NaTi8O13 (P1)
functional: r2SCAN+U
shortest Ti–O distance: 1.82 Å
shortest Na–O distance: 2.51 Å

RhZnGa (C2/m)
functional: r2SCAN
R at λ = 450 nm: 45 %
R at λ = 550 nm: 49 %
R at λ = 633 nm: 53 %
R at λ = 650 nm: 53 %

RbGa7 (R-3m)
functional: r2SCAN
R at λ = 450 nm: 63 %
R at λ = 550 nm: 61 %
R at λ = 633 nm: 59 %
R at λ = 650 nm: 60 %

Na2TlCl5 (Cmcm)
functional: r2SCAN+rVV10
cell volume per atom: 28.7 Å3/atom

PtAuZn2 (Pmm2)
functional: r2SCAN
real part of the dielectric function at 633 nm: -11
absorptive part ε_2 of the complex permittivity for 633 nm light: 9.9

MgBr2·6H2O (C2/m)
functional: r2SCAN+rVV10
hole eff. mass (b direction): 1.8 m_e
m_h* (∥ a): 10 m_e

Cr2VS4 (Pbam)
functional: r2SCAN
ω_p: 1.49 eV
Fermi velocity v_F (rms): 1.87 ×10⁵ m/s
product of electrical resistivity ρ and carrier mean free path λ: 46.9 ×10⁻¹⁶ Ω m²
smallest intraband plasma frequency: 0.77 eV
ω_p,max: 1.81 eV
ρλ product along the best axis: 32.1 ×10⁻¹⁶ Ω m²

BaSr2In3 (P4/mmm)
functional: r2SCAN
cell volume per atom: 35.1 Å3/atom

Ag3BiO3 (I41)
functional: r2SCAN
m_h* (ab plane): 18 m_e
effective mass of holes in the c direction: 2.1 m_e

GdTaSi (P4/nmm)
functional: r2SCAN
L* (CIELAB colour): 75
a* (CIELAB colour): 0.00
color parameter b*: 2
CIELAB chroma: 2

Cs2SO3 (P-3m1)
functional: HSE06
calculated E_g (direct): 5.65 eV
calculated band gap with SOC: 5.57 eV

HfMn2Pd8 (C2/m)
functional: r2SCAN
average atomic basin volume of hafnium from Bader analysis: 12.2 Å³
average atomic basin volume of manganese from Bader analysis: 11.4 Å³
average atomic basin volume of palladium from Bader analysis: 16.7 Å³

GdOF (R-3m)
functional: r2SCAN
mean Bader effective charge Q_B of Gd: 2.22 e
mean Bader effective charge Q_B of O: -1.38 e
mean Bader effective charge Q_B of F: -0.84 e

EuGeF6 (Fm-3m)
functional: r2SCAN
bulk modulus B_0: 58 GPa

IrBiP (P21/c)
functional: r2SCAN
elastic constant C44: 82.8 GPa
elastic constant C55: 76.7 GPa
elastic constant C66: 100 GPa
elastic constant C15: 10.9 GPa
elastic constant C25: -22.3 GPa
elastic constant C35: -18.6 GPa

ScMg2Pd2 (C2/m)
functional: r2SCAN
hyperbolic window width: 0.00 eV
average interband contribution to Im(ε) in the 800–2500 nm range: 36